Simulation summary

V3Co4Ge2Si2 (space group Immm)
functional: DFT-r2SCAN
incompressibility: 209 GPa